Simulation summary

formula & symmetry & case & theory & E_vac − E_CBM [eV] \\
\hline
MgZrN₂(101) slab & I4₁/amd & thickness t = 8.0 Å & r²SCAN & 2.44 \\
K2Li3Br5 & C2/m & (010) surface, 8.4 Å film & HISS & 1.64 \\
Mg₂Al₂Se₃Te₂ & P3̄m1 & isolated sheet, thickness 1 layer & rVV10 & 3.26 \\
Mg2C3 & C2/m & (100) surface, 9.3 Å film & N12-SX & 2.63 \\
scandium sesquisulfide(010) slab & C2/c & thickness t = 16.3 Å & HSE & 4.06 \\
Ba₄AsSe₂(110) slab & Cmcm & thickness t = 8.7 Å & r2SCAN+SOC & 1.92 \\
lead(II) iodide & P3m1 & isolated sheet, N = 2 layers & MGGAC & 3.49 \\
MgZn₂WN₄(100) slab & I4̄2m & thickness t = 4.7 Å & HISS & 4.84 \\